{"formula": "V2Ni9Pt", "sg": "P4/mmm", "xc": "r2SCAN", "net magnetic moment μ [μB per atom]": 0.00}
{"formula": "Ba2PuSbO6", "sg": "C2/m", "xc": "r²SCAN+U", "formation energy from the elements [eV/atom]": -2.88}